Relaxed structures from a DFT study of the Si adatom on Si-terminated C49 ZrSi2(130)

They can include metastable forms and reference structures, such as a clean host or a free molecule. Learned potentials proposed many of the starting structures, and made any amorphous part.

A slab (Si53Zr24), relaxed in r2SCAN with the first 36 atoms held:
77
Lattice="7.3328 -9.2654 0 7.3328 9.2654 0 0 0 24" pbc="T T F"
Si 4.583 -1.419 6.5
Si 8.249 -1.419 6.5
Si 11.916 -1.419 6.5
Si 8.249 7.846 6.5
Zr 8.249 -7.868 6.702
Zr 4.583 1.397 6.702
Zr 8.249 1.397 6.702
Zr 11.916 1.397 6.702
Si 4.583 -4.888 6.783
Si 8.249 -4.888 6.783
Si 4.583 4.377 6.783
Si 8.249 4.377 6.783
Si 6.416 -6.121 7.7
Si 2.75 3.145 7.7
Si 6.416 3.145 7.7
Si 10.083 3.145 7.7
Zr 2.75 -3.14 7.781
Zr 6.416 -3.14 7.781
Zr 10.083 -3.14 7.781
Zr 6.416 6.125 7.781
Si 2.75 -0.324 7.983
Si 6.416 -0.324 7.983
Si 10.083 -0.324 7.983
Si 13.749 -0.324 7.983
Si 0.917 0.782 9.458
Si 4.583 0.782 9.458
Si 8.249 0.782 9.458
Si 11.916 0.782 9.458
Zr 4.583 -5.667 9.661
Zr 8.249 -5.667 9.661
Si 4.583 -2.686 9.742
Si 8.249 -2.686 9.742
Si 11.916 -2.686 9.742
Zr 4.583 3.599 9.661
Zr 8.249 3.599 9.661
Si 8.249 6.579 9.742
Si 6.415 -3.91 10.662
Si 10.083 -3.91 10.662
Si 6.413 5.361 10.652
Si 10.085 5.361 10.652
Zr 2.753 -0.955 10.789
Zr 6.42 -0.963 10.789
Zr 10.079 -0.963 10.789
Zr 13.745 -0.955 10.789
Si 6.419 1.826 10.945
Si 10.08 1.826 10.945
Si 6.44 -7.404 10.968
Si 2.726 1.862 10.968
Si 4.625 2.88 12.281
Si 8.249 2.891 12.314
Si 11.874 2.88 12.281
Si 8.249 -6.311 12.38
Zr 4.577 -3.485 12.639
Zr 8.249 -3.428 12.61
Zr 4.589 5.78 12.639
Zr 8.249 5.803 12.622
Si 0.917 -0.585 12.808
Si 4.585 -0.598 12.816
Si 11.914 -0.598 12.816
Si 8.249 -0.598 12.858
Zr 6.405 -8.031 13.619
Zr 2.761 1.234 13.619
Zr 6.42 1.246 13.628
Zr 10.078 1.246 13.628
Si 2.748 -1.631 13.846
Si 6.438 4.04 13.76
Si 10.061 4.04 13.76
Si 6.418 7.634 13.846
Si 6.401 -1.655 13.85
Si 10.097 -1.656 13.85
Si 6.667 -5.137 14.044
Si 9.832 -5.138 14.044
Si 4.503 3.123 14.766
Si 11.996 3.124 14.766
Si 8.249 3.001 14.923
Si 8.249 -6.666 15.188
Si 8.25 -4.328 15.655

A slab (Si53Zr24), relaxed in r2SCAN with the first 36 atoms held:
77
Lattice="7.3328 -9.2654 0 7.3328 9.2654 0 0 0 24" pbc="T T F"
Si 4.583 -1.419 6.5
Si 8.249 -1.419 6.5
Si 11.916 -1.419 6.5
Si 8.249 7.846 6.5
Zr 8.249 -7.868 6.702
Zr 4.583 1.397 6.702
Zr 8.249 1.397 6.702
Zr 11.916 1.397 6.702
Si 4.583 -4.888 6.783
Si 8.249 -4.888 6.783
Si 4.583 4.377 6.783
Si 8.249 4.377 6.783
Si 6.416 -6.121 7.7
Si 2.75 3.145 7.7
Si 6.416 3.145 7.7
Si 10.083 3.145 7.7
Zr 2.75 -3.14 7.781
Zr 6.416 -3.14 7.781
Zr 10.083 -3.14 7.781
Zr 6.416 6.125 7.781
Si 2.75 -0.324 7.983
Si 6.416 -0.324 7.983
Si 10.083 -0.324 7.983
Si 13.749 -0.324 7.983
Si 0.917 0.782 9.458
Si 4.583 0.782 9.458
Si 8.249 0.782 9.458
Si 11.916 0.782 9.458
Zr 4.583 -5.667 9.661
Zr 8.249 -5.667 9.661
Si 4.583 -2.686 9.742
Si 8.249 -2.686 9.742
Si 11.916 -2.686 9.742
Zr 4.583 3.599 9.661
Zr 8.249 3.599 9.661
Si 8.249 6.579 9.742
Si 6.42 -3.906 10.677
Si 10.08 -3.913 10.66
Si 6.418 5.365 10.654
Si 10.085 5.36 10.666
Zr 2.754 -0.966 10.784
Zr 10.078 -0.965 10.781
Zr 13.749 -0.952 10.791
Zr 6.417 -0.95 10.779
Si 6.41 -7.407 10.928
Si 2.751 1.834 10.923
Si 6.412 1.838 10.946
Si 10.079 1.838 10.945
Si 4.557 2.949 12.323
Si 8.222 2.908 12.29
Si 11.89 2.946 12.34
Si 8.265 -6.351 12.451
Zr 8.264 -3.458 12.648
Zr 11.911 -3.461 12.61
Zr 8.24 5.784 12.636
Zr 4.595 -3.436 12.654
Si 0.93 -0.605 12.849
Si 4.583 -0.573 12.791
Si 8.251 -0.575 12.824
Si 11.903 -0.596 12.798
Zr 2.807 1.234 13.583
Zr 13.718 1.193 13.572
Zr 6.403 1.271 13.615
Zr 10.097 1.275 13.633
Si 10.05 -5.247 13.743
Si 6.359 -5.352 13.778
Si 6.375 4.059 13.795
Si 6.409 7.625 13.835
Si 2.765 -1.641 13.867
Si 10.086 -1.616 13.865
Si 6.415 -1.536 13.885
Si 10.279 4.08 13.899
Si 8.316 3.148 14.788
Si 4.52 3.01 14.899
Si 12.065 2.616 15.147
Si 6.622 -3.464 15.159
Si 4.441 -4.336 15.615

A slab (Si53Zr24), relaxed in r2SCAN with the first 36 atoms held:
77
Lattice="7.3328 -9.2654 0 7.3328 9.2654 0 0 0 24" pbc="T T F"
Si 4.583 -1.419 6.5
Si 8.249 -1.419 6.5
Si 11.916 -1.419 6.5
Si 8.249 7.846 6.5
Zr 8.249 -7.868 6.702
Zr 4.583 1.397 6.702
Zr 8.249 1.397 6.702
Zr 11.916 1.397 6.702
Si 4.583 -4.888 6.783
Si 8.249 -4.888 6.783
Si 4.583 4.377 6.783
Si 8.249 4.377 6.783
Si 6.416 -6.121 7.7
Si 2.75 3.145 7.7
Si 6.416 3.145 7.7
Si 10.083 3.145 7.7
Zr 2.75 -3.14 7.781
Zr 6.416 -3.14 7.781
Zr 10.083 -3.14 7.781
Zr 6.416 6.125 7.781
Si 2.75 -0.324 7.983
Si 6.416 -0.324 7.983
Si 10.083 -0.324 7.983
Si 13.749 -0.324 7.983
Si 0.917 0.782 9.458
Si 4.583 0.782 9.458
Si 8.249 0.782 9.458
Si 11.916 0.782 9.458
Zr 4.583 -5.667 9.661
Zr 8.249 -5.667 9.661
Si 4.583 -2.686 9.742
Si 8.249 -2.686 9.742
Si 11.916 -2.686 9.742
Zr 4.583 3.599 9.661
Zr 8.249 3.599 9.661
Si 8.249 6.579 9.742
Si 6.407 -3.902 10.639
Si 6.416 5.356 10.647
Si 10.08 -3.911 10.7
Si 10.078 5.365 10.651
Zr 6.42 -0.956 10.789
Zr 10.082 -0.956 10.794
Zr 13.748 -0.956 10.785
Zr 2.752 -0.948 10.793
Si 6.434 1.828 10.925
Si 6.439 -7.416 10.983
Si 10.084 1.833 10.958
Si 2.743 1.868 10.959
Si 8.245 -6.34 12.347
Si 4.618 2.892 12.278
Si 8.257 2.9 12.307
Si 11.894 2.903 12.31
Zr 4.562 -3.465 12.611
Zr 8.201 -3.436 12.621
Zr 4.6 5.796 12.639
Zr 8.234 5.789 12.633
Si 0.913 -0.57 12.815
Si 4.593 -0.576 12.844
Si 11.916 -0.588 12.829
Si 8.266 -0.61 12.858
Zr 6.406 -8.011 13.649
Zr 2.768 1.243 13.61
Zr 6.458 1.248 13.608
Zr 10.083 1.262 13.64
Si 6.406 -1.664 13.842
Si 2.743 -1.622 13.837
Si 6.348 4.011 13.794
Si 10.08 4.059 13.783
Si 6.424 7.628 13.831
Si 6.52 -5.163 13.866
Si 10.129 -1.579 13.958
Si 4.121 3.535 14.533
Si 10.026 -3.773 14.744
Si 8.423 -6.406 14.866
Si 8.232 3.046 14.872
Si 11.959 3.093 14.853
Si 7.932 -4.218 15.643

A slab (Si53Zr24), relaxed in r2SCAN with the first 36 atoms held:
77
Lattice="7.3328 -9.2654 0 7.3328 9.2654 0 0 0 24" pbc="T T F"
Si 4.583 -1.419 6.5
Si 8.249 -1.419 6.5
Si 11.916 -1.419 6.5
Si 8.249 7.846 6.5
Zr 8.249 -7.868 6.702
Zr 4.583 1.397 6.702
Zr 8.249 1.397 6.702
Zr 11.916 1.397 6.702
Si 4.583 -4.888 6.783
Si 8.249 -4.888 6.783
Si 4.583 4.377 6.783
Si 8.249 4.377 6.783
Si 6.416 -6.121 7.7
Si 2.75 3.145 7.7
Si 6.416 3.145 7.7
Si 10.083 3.145 7.7
Zr 2.75 -3.14 7.781
Zr 6.416 -3.14 7.781
Zr 10.083 -3.14 7.781
Zr 6.416 6.125 7.781
Si 2.75 -0.324 7.983
Si 6.416 -0.324 7.983
Si 10.083 -0.324 7.983
Si 13.749 -0.324 7.983
Si 0.917 0.782 9.458
Si 4.583 0.782 9.458
Si 8.249 0.782 9.458
Si 11.916 0.782 9.458
Zr 4.583 -5.667 9.661
Zr 8.249 -5.667 9.661
Si 4.583 -2.686 9.742
Si 8.249 -2.686 9.742
Si 11.916 -2.686 9.742
Zr 4.583 3.599 9.661
Zr 8.249 3.599 9.661
Si 8.249 6.579 9.742
Si 6.408 -3.911 10.649
Si 10.091 -3.911 10.649
Si 6.42 5.362 10.651
Si 10.079 5.362 10.651
Zr 2.752 -0.954 10.803
Zr 6.419 -0.958 10.765
Zr 10.08 -0.958 10.765
Zr 13.746 -0.954 10.803
Si 6.417 1.836 10.941
Si 10.082 1.836 10.941
Si 6.417 -7.419 10.952
Si 2.749 1.847 10.952
Si 4.62 2.922 12.316
Si 8.25 2.913 12.309
Si 11.878 2.921 12.315
Si 8.249 -6.321 12.493
Zr 4.562 -3.479 12.598
Zr 8.249 -3.439 12.565
Zr 4.604 5.787 12.598
Zr 8.249 5.798 12.643
Si 4.613 -0.631 12.84
Si 8.249 -0.603 12.808
Si 11.886 -0.63 12.84
Si 0.916 -0.566 12.868
Zr 2.824 1.228 13.601
Zr 6.419 1.22 13.596
Zr 10.08 1.22 13.597
Zr 13.675 1.229 13.601
Si 6.442 -5.247 13.84
Si 10.058 -5.247 13.84
Si 6.378 4.048 13.848
Si 10.119 4.048 13.847
Si 2.749 -1.639 13.86
Si 6.444 -1.633 13.908
Si 10.055 -1.633 13.908
Si 6.417 7.627 13.86
Si 4.582 2.904 14.888
Si 11.917 2.907 14.886
Si 8.249 3.014 14.855
Si 7.059 -3.469 15.267
Si 9.442 -3.468 15.267

A slab (Si53Zr24), relaxed in r2SCAN with the first 36 atoms held:
77
Lattice="7.3328 -9.2654 0 7.3328 9.2654 0 0 0 24" pbc="T T F"
Si 4.583 -1.419 6.5
Si 8.249 -1.419 6.5
Si 11.916 -1.419 6.5
Si 8.249 7.846 6.5
Zr 8.249 -7.868 6.702
Zr 4.583 1.397 6.702
Zr 8.249 1.397 6.702
Zr 11.916 1.397 6.702
Si 4.583 -4.888 6.783
Si 8.249 -4.888 6.783
Si 4.583 4.377 6.783
Si 8.249 4.377 6.783
Si 6.416 -6.121 7.7
Si 2.75 3.145 7.7
Si 6.416 3.145 7.7
Si 10.083 3.145 7.7
Zr 2.75 -3.14 7.781
Zr 6.416 -3.14 7.781
Zr 10.083 -3.14 7.781
Zr 6.416 6.125 7.781
Si 2.75 -0.324 7.983
Si 6.416 -0.324 7.983
Si 10.083 -0.324 7.983
Si 13.749 -0.324 7.983
Si 0.917 0.782 9.458
Si 4.583 0.782 9.458
Si 8.249 0.782 9.458
Si 11.916 0.782 9.458
Zr 4.583 -5.667 9.661
Zr 8.249 -5.667 9.661
Si 4.583 -2.686 9.742
Si 8.249 -2.686 9.742
Si 11.916 -2.686 9.742
Zr 4.583 3.599 9.661
Zr 8.249 3.599 9.661
Si 8.249 6.579 9.742
Si 6.416 -3.905 10.634
Si 10.084 -3.916 10.672
Si 10.081 5.349 10.672
Si 6.416 5.359 10.664
Zr 2.752 -0.957 10.779
Zr 6.416 -0.952 10.779
Zr 10.081 -0.957 10.78
Zr 13.749 -0.962 10.77
Si 6.416 -7.43 10.931
Si 6.416 1.831 10.954
Si 2.726 1.859 10.965
Si 10.107 1.859 10.965
Si 4.611 2.895 12.256
Si 8.222 2.895 12.256
Si 8.257 -6.293 12.395
Si 11.908 2.972 12.396
Zr 11.907 -3.472 12.644
Zr 4.583 -3.416 12.572
Zr 8.25 -3.417 12.573
Zr 8.258 5.794 12.644
Si 0.913 -0.573 12.796
Si 4.588 -0.561 12.829
Si 8.244 -0.561 12.829
Si 11.92 -0.572 12.796
Zr 2.759 1.247 13.646
Zr 10.073 1.247 13.647
Zr 6.416 1.29 13.643
Zr 6.417 -7.999 13.652
Si 6.416 -5.155 13.743
Si 6.416 4.082 13.727
Si 2.734 -1.626 13.819
Si 6.416 -1.639 13.816
Si 10.099 -1.625 13.819
Si 6.416 7.642 13.821
Si 9.58 -5.186 14.183
Si 10.583 4.082 14.183
Si 4.442 3.238 14.67
Si 8.39 3.238 14.669
Si 8.386 -6.98 15.39
Si 11.78 2.288 15.387
Si 6.417 -5.88 15.94

A slab (Si53Zr24), relaxed in r2SCAN with the first 36 atoms held:
77
Lattice="7.3328 -9.2654 0 7.3328 9.2654 0 0 0 24" pbc="T T F"
Si 4.583 -1.419 6.5
Si 8.249 -1.419 6.5
Si 11.916 -1.419 6.5
Si 8.249 7.846 6.5
Zr 8.249 -7.868 6.702
Zr 4.583 1.397 6.702
Zr 8.249 1.397 6.702
Zr 11.916 1.397 6.702
Si 4.583 -4.888 6.783
Si 8.249 -4.888 6.783
Si 4.583 4.377 6.783
Si 8.249 4.377 6.783
Si 6.416 -6.121 7.7
Si 2.75 3.145 7.7
Si 6.416 3.145 7.7
Si 10.083 3.145 7.7
Zr 2.75 -3.14 7.781
Zr 6.416 -3.14 7.781
Zr 10.083 -3.14 7.781
Zr 6.416 6.125 7.781
Si 2.75 -0.324 7.983
Si 6.416 -0.324 7.983
Si 10.083 -0.324 7.983
Si 13.749 -0.324 7.983
Si 0.917 0.782 9.458
Si 4.583 0.782 9.458
Si 8.249 0.782 9.458
Si 11.916 0.782 9.458
Zr 4.583 -5.667 9.661
Zr 8.249 -5.667 9.661
Si 4.583 -2.686 9.742
Si 8.249 -2.686 9.742
Si 11.916 -2.686 9.742
Zr 4.583 3.599 9.661
Zr 8.249 3.599 9.661
Si 8.249 6.579 9.742
Si 6.418 -3.907 10.652
Si 10.081 -3.906 10.652
Si 6.417 5.365 10.655
Si 10.082 5.365 10.655
Zr 2.752 -0.957 10.802
Zr 13.746 -0.957 10.802
Zr 6.393 -0.948 10.763
Zr 10.105 -0.948 10.763
Si 6.417 -7.432 10.945
Si 2.749 1.833 10.945
Si 6.407 1.848 10.942
Si 10.092 1.848 10.942
Si 8.249 -6.356 12.318
Si 4.56 2.926 12.322
Si 8.249 2.923 12.333
Si 11.939 2.926 12.322
Zr 4.604 -3.455 12.629
Zr 8.249 -3.452 12.632
Zr 11.895 -3.455 12.629
Si 8.249 -0.495 12.593
Zr 8.249 5.808 12.642
Si 0.917 -0.6 12.848
Si 4.587 -0.558 12.831
Si 11.912 -0.558 12.831
Zr 6.418 -8.01 13.621
Zr 6.476 1.246 13.634
Zr 10.023 1.246 13.634
Zr 2.748 1.255 13.621
Si 6.401 -5.216 13.809
Si 10.098 -5.216 13.809
Si 6.448 -1.66 13.757
Si 10.051 -1.66 13.757
Si 6.405 4.06 13.772
Si 10.094 4.06 13.772
Si 2.764 -1.627 13.883
Si 6.402 7.639 13.883
Si 8.249 -6.239 14.906
Si 4.611 2.998 14.905
Si 11.888 2.998 14.905
Si 8.249 3.191 15.007
Si 8.249 -0.721 15.097

A slab (Si53Zr24), relaxed in r2SCAN with the first 36 atoms held:
77
Lattice="7.3328 -9.2654 0 7.3328 9.2654 0 0 0 24" pbc="T T F"
Si 4.583 -1.419 6.5
Si 8.249 -1.419 6.5
Si 11.916 -1.419 6.5
Si 8.249 7.846 6.5
Zr 8.249 -7.868 6.702
Zr 4.583 1.397 6.702
Zr 8.249 1.397 6.702
Zr 11.916 1.397 6.702
Si 4.583 -4.888 6.783
Si 8.249 -4.888 6.783
Si 4.583 4.377 6.783
Si 8.249 4.377 6.783
Si 6.416 -6.121 7.7
Si 2.75 3.145 7.7
Si 6.416 3.145 7.7
Si 10.083 3.145 7.7
Zr 2.75 -3.14 7.781
Zr 6.416 -3.14 7.781
Zr 10.083 -3.14 7.781
Zr 6.416 6.125 7.781
Si 2.75 -0.324 7.983
Si 6.416 -0.324 7.983
Si 10.083 -0.324 7.983
Si 13.749 -0.324 7.983
Si 0.917 0.782 9.458
Si 4.583 0.782 9.458
Si 8.249 0.782 9.458
Si 11.916 0.782 9.458
Zr 4.583 -5.667 9.661
Zr 8.249 -5.667 9.661
Si 4.583 -2.686 9.742
Si 8.249 -2.686 9.742
Si 11.916 -2.686 9.742
Zr 4.583 3.599 9.661
Zr 8.249 3.599 9.661
Si 8.249 6.579 9.742
Si 6.414 -3.909 10.66
Si 10.085 -3.909 10.66
Si 6.41 5.363 10.654
Si 10.088 5.363 10.654
Zr 2.749 -0.952 10.787
Zr 6.413 -0.951 10.793
Zr 10.086 -0.951 10.793
Zr 13.749 -0.952 10.786
Si 6.418 -7.421 10.926
Si 2.747 1.845 10.926
Si 6.41 1.839 10.943
Si 10.089 1.839 10.943
Si 8.249 -6.352 12.321
Si 4.582 2.917 12.299
Si 8.249 2.915 12.316
Si 11.916 2.918 12.299
Zr 8.249 -3.425 12.593
Zr 8.249 5.828 12.617
Zr 4.593 -3.475 12.654
Zr 11.905 -3.475 12.654
Si 0.916 -0.56 12.773
Si 4.577 -0.583 12.838
Si 8.249 -0.56 12.825
Si 11.922 -0.583 12.837
Zr 6.411 1.272 13.628
Zr 10.087 1.272 13.628
Zr 6.441 -8.007 13.662
Zr 2.725 1.258 13.662
Si 2.732 -1.639 13.827
Si 6.449 4.067 13.763
Si 10.051 4.067 13.763
Si 6.434 7.626 13.827
Si 6.62 -5.25 13.874
Si 9.878 -5.249 13.874
Si 6.42 -1.616 13.853
Si 10.078 -1.616 13.853
Si 4.547 3.138 14.796
Si 11.951 3.137 14.797
Si 8.249 3.032 14.936
Si 8.25 -6.42 15.383
Si 0.915 0.583 15.676

A slab (Si53Zr24), relaxed in r2SCAN with the first 36 atoms held:
77
Lattice="7.3328 -9.2654 0 7.3328 9.2654 0 0 0 24" pbc="T T F"
Si 4.583 -1.419 6.5
Si 8.249 -1.419 6.5
Si 11.916 -1.419 6.5
Si 8.249 7.846 6.5
Zr 8.249 -7.868 6.702
Zr 4.583 1.397 6.702
Zr 8.249 1.397 6.702
Zr 11.916 1.397 6.702
Si 4.583 -4.888 6.783
Si 8.249 -4.888 6.783
Si 4.583 4.377 6.783
Si 8.249 4.377 6.783
Si 6.416 -6.121 7.7
Si 2.75 3.145 7.7
Si 6.416 3.145 7.7
Si 10.083 3.145 7.7
Zr 2.75 -3.14 7.781
Zr 6.416 -3.14 7.781
Zr 10.083 -3.14 7.781
Zr 6.416 6.125 7.781
Si 2.75 -0.324 7.983
Si 6.416 -0.324 7.983
Si 10.083 -0.324 7.983
Si 13.749 -0.324 7.983
Si 0.917 0.782 9.458
Si 4.583 0.782 9.458
Si 8.249 0.782 9.458
Si 11.916 0.782 9.458
Zr 4.583 -5.667 9.661
Zr 8.249 -5.667 9.661
Si 4.583 -2.686 9.742
Si 8.249 -2.686 9.742
Si 11.916 -2.686 9.742
Zr 4.583 3.599 9.661
Zr 8.249 3.599 9.661
Si 8.249 6.579 9.742
Si 6.419 -3.907 10.642
Si 10.079 -3.907 10.642
Si 6.42 5.356 10.667
Si 10.079 5.357 10.667
Zr 2.746 -0.956 10.777
Zr 6.421 -0.953 10.775
Zr 10.077 -0.953 10.774
Zr 13.752 -0.956 10.777
Si 6.421 -7.423 10.909
Si 2.745 1.842 10.91
Si 6.395 1.849 10.967
Si 10.103 1.848 10.967
Si 8.25 2.889 12.266
Si 8.25 -6.338 12.383
Si 4.566 2.953 12.366
Si 11.933 2.953 12.365
Zr 4.593 -3.437 12.586
Zr 8.249 -3.416 12.586
Zr 11.906 -3.436 12.584
Zr 8.25 5.746 12.675
Si 0.916 -0.608 12.837
Si 4.585 -0.575 12.809
Si 11.912 -0.577 12.809
Si 8.249 -0.531 12.822
Zr 6.398 -8.041 13.609
Zr 2.765 1.226 13.612
Zr 6.38 1.288 13.653
Zr 10.119 1.288 13.653
Si 6.507 -5.215 13.817
Si 9.996 -5.215 13.815
Si 2.756 -1.642 13.828
Si 6.419 -1.614 13.821
Si 10.079 -1.615 13.821
Si 6.41 7.623 13.826
Si 6.187 4.085 13.909
Si 10.307 4.083 13.905
Si 8.248 3.209 14.676
Si 4.434 2.848 15.15
Si 12.068 2.858 15.147
Si 6.995 -6.335 15.83
Si 9.516 -6.312 15.838

A slab (Si53Zr24), relaxed in r2SCAN with the first 36 atoms held:
77
Lattice="7.3328 -9.2654 0 7.3328 9.2654 0 0 0 24" pbc="T T F"
Si 4.583 -1.419 6.5
Si 8.249 -1.419 6.5
Si 11.916 -1.419 6.5
Si 8.249 7.846 6.5
Zr 8.249 -7.868 6.702
Zr 4.583 1.397 6.702
Zr 8.249 1.397 6.702
Zr 11.916 1.397 6.702
Si 4.583 -4.888 6.783
Si 8.249 -4.888 6.783
Si 4.583 4.377 6.783
Si 8.249 4.377 6.783
Si 6.416 -6.121 7.7
Si 2.75 3.145 7.7
Si 6.416 3.145 7.7
Si 10.083 3.145 7.7
Zr 2.75 -3.14 7.781
Zr 6.416 -3.14 7.781
Zr 10.083 -3.14 7.781
Zr 6.416 6.125 7.781
Si 2.75 -0.324 7.983
Si 6.416 -0.324 7.983
Si 10.083 -0.324 7.983
Si 13.749 -0.324 7.983
Si 0.917 0.782 9.458
Si 4.583 0.782 9.458
Si 8.249 0.782 9.458
Si 11.916 0.782 9.458
Zr 4.583 -5.667 9.661
Zr 8.249 -5.667 9.661
Si 4.583 -2.686 9.742
Si 8.249 -2.686 9.742
Si 11.916 -2.686 9.742
Zr 4.583 3.599 9.661
Zr 8.249 3.599 9.661
Si 8.249 6.579 9.742
Si 6.41 -3.909 10.646
Si 10.083 -3.923 10.707
Si 6.419 5.362 10.656
Si 10.081 5.368 10.661
Zr 6.41 -0.959 10.785
Zr 10.089 -0.956 10.794
Zr 13.752 -0.956 10.797
Zr 2.752 -0.94 10.816
Si 6.405 -7.425 10.944
Si 6.427 1.842 10.932
Si 10.086 1.84 10.951
Si 2.753 1.868 10.956
Si 8.234 -6.365 12.255
Si 4.618 2.896 12.265
Si 8.265 2.931 12.325
Si 11.913 2.939 12.335
Zr 4.586 -3.436 12.633
Zr 8.211 -3.444 12.64
Zr 8.248 5.82 12.645
Si 8.227 -0.487 12.712
Zr 4.6 5.802 12.667
Si 11.952 -0.509 12.799
Si 0.919 -0.536 12.851
Si 4.59 -0.529 12.885
Zr 6.399 -7.973 13.63
Zr 2.755 1.324 13.621
Zr 6.451 1.285 13.61
Zr 10.071 1.279 13.643
Si 10.124 -1.649 13.674
Si 6.393 -5.208 13.806
Si 6.463 -1.644 13.838
Si 6.405 4.048 13.794
Si 10.099 4.055 13.787
Si 2.746 -1.585 13.878
Si 6.423 7.66 13.865
Si 8.601 -5.748 14.524
Si 4.197 3.56 14.522
Si 9.949 -3.768 14.909
Si 11.921 3.024 14.943
Si 8.239 3.08 14.925
Si 8.471 -1.825 15.343

A slab (Si53Zr24), relaxed in r2SCAN with the first 36 atoms held:
77
Lattice="7.3328 -9.2654 0 7.3328 9.2654 0 0 0 24" pbc="T T F"
Si 4.583 -1.419 6.5
Si 8.249 -1.419 6.5
Si 11.916 -1.419 6.5
Si 8.249 7.846 6.5
Zr 8.249 -7.868 6.702
Zr 4.583 1.397 6.702
Zr 8.249 1.397 6.702
Zr 11.916 1.397 6.702
Si 4.583 -4.888 6.783
Si 8.249 -4.888 6.783
Si 4.583 4.377 6.783
Si 8.249 4.377 6.783
Si 6.416 -6.121 7.7
Si 2.75 3.145 7.7
Si 6.416 3.145 7.7
Si 10.083 3.145 7.7
Zr 2.75 -3.14 7.781
Zr 6.416 -3.14 7.781
Zr 10.083 -3.14 7.781
Zr 6.416 6.125 7.781
Si 2.75 -0.324 7.983
Si 6.416 -0.324 7.983
Si 10.083 -0.324 7.983
Si 13.749 -0.324 7.983
Si 0.917 0.782 9.458
Si 4.583 0.782 9.458
Si 8.249 0.782 9.458
Si 11.916 0.782 9.458
Zr 4.583 -5.667 9.661
Zr 8.249 -5.667 9.661
Si 4.583 -2.686 9.742
Si 8.249 -2.686 9.742
Si 11.916 -2.686 9.742
Zr 4.583 3.599 9.661
Zr 8.249 3.599 9.661
Si 8.249 6.579 9.742
Si 6.417 -3.909 10.661
Si 10.08 -3.904 10.652
Si 6.419 5.361 10.652
Si 10.082 5.356 10.662
Zr 2.753 -0.963 10.789
Zr 6.413 -0.962 10.788
Zr 10.079 -0.955 10.789
Zr 13.752 -0.955 10.789
Si 2.752 1.826 10.945
Si 6.413 1.826 10.944
Si 6.393 -7.404 10.968
Si 10.106 1.862 10.968
Si 8.29 -6.385 12.281
Si 4.582 2.892 12.314
Si 8.207 2.879 12.28
Si 11.916 2.955 12.379
Zr 8.255 -3.484 12.638
Zr 11.916 -3.462 12.622
Zr 4.584 -3.427 12.61
Zr 8.244 5.78 12.64
Si 0.918 -0.598 12.816
Si 8.248 -0.596 12.816
Si 11.916 -0.584 12.808
Si 4.583 -0.597 12.858
Zr 6.428 -8.031 13.619
Zr 2.753 1.246 13.629
Zr 6.412 1.247 13.628
Zr 10.072 1.235 13.619
Si 10.105 -5.224 13.762
Si 6.432 -1.655 13.85
Si 10.085 -1.63 13.846
Si 6.394 4.041 13.76
Si 6.414 7.634 13.845
Si 2.735 -1.655 13.851
Si 6.167 -5.137 14.041
Si 10.334 4.13 14.043
Si 8.169 -6.141 14.767
Si 8.33 3.125 14.764
Si 4.583 3.002 14.924
Si 11.916 2.602 15.186
Si 4.585 -4.325 15.652

A slab (Si53Zr24), relaxed in r2SCAN with the first 36 atoms held:
77
Lattice="7.3328 -9.2654 0 7.3328 9.2654 0 0 0 24" pbc="T T F"
Si 4.583 -1.419 6.5
Si 8.249 -1.419 6.5
Si 11.916 -1.419 6.5
Si 8.249 7.846 6.5
Zr 8.249 -7.868 6.702
Zr 4.583 1.397 6.702
Zr 8.249 1.397 6.702
Zr 11.916 1.397 6.702
Si 4.583 -4.888 6.783
Si 8.249 -4.888 6.783
Si 4.583 4.377 6.783
Si 8.249 4.377 6.783
Si 6.416 -6.121 7.7
Si 2.75 3.145 7.7
Si 6.416 3.145 7.7
Si 10.083 3.145 7.7
Zr 2.75 -3.14 7.781
Zr 6.416 -3.14 7.781
Zr 10.083 -3.14 7.781
Zr 6.416 6.125 7.781
Si 2.75 -0.324 7.983
Si 6.416 -0.324 7.983
Si 10.083 -0.324 7.983
Si 13.749 -0.324 7.983
Si 0.917 0.782 9.458
Si 4.583 0.782 9.458
Si 8.249 0.782 9.458
Si 11.916 0.782 9.458
Zr 4.583 -5.667 9.661
Zr 8.249 -5.667 9.661
Si 4.583 -2.686 9.742
Si 8.249 -2.686 9.742
Si 11.916 -2.686 9.742
Zr 4.583 3.599 9.661
Zr 8.249 3.599 9.661
Si 8.249 6.579 9.742
Si 6.41 -3.909 10.646
Si 10.083 -3.923 10.706
Si 6.419 5.362 10.656
Si 10.081 5.368 10.661
Zr 6.41 -0.959 10.785
Zr 10.089 -0.956 10.794
Zr 13.751 -0.956 10.797
Zr 2.752 -0.94 10.816
Si 6.405 -7.425 10.944
Si 6.428 1.842 10.932
Si 10.086 1.84 10.951
Si 2.753 1.868 10.956
Si 8.234 -6.365 12.255
Si 4.618 2.896 12.266
Si 8.265 2.931 12.325
Si 11.913 2.939 12.335
Zr 4.586 -3.436 12.633
Zr 8.211 -3.445 12.64
Zr 8.248 5.82 12.646
Si 8.227 -0.487 12.711
Zr 4.6 5.803 12.666
Si 11.952 -0.509 12.8
Si 0.919 -0.537 12.851
Si 4.591 -0.529 12.884
Zr 6.399 -7.973 13.63
Zr 2.755 1.324 13.62
Zr 6.451 1.285 13.61
Zr 10.071 1.279 13.643
Si 10.124 -1.649 13.674
Si 6.392 -5.208 13.806
Si 6.463 -1.644 13.838
Si 6.405 4.048 13.795
Si 10.1 4.056 13.786
Si 2.746 -1.586 13.878
Si 6.423 7.66 13.865
Si 8.601 -5.749 14.524
Si 4.196 3.561 14.521
Si 9.949 -3.768 14.908
Si 11.92 3.023 14.943
Si 8.239 3.08 14.924
Si 8.471 -1.825 15.343
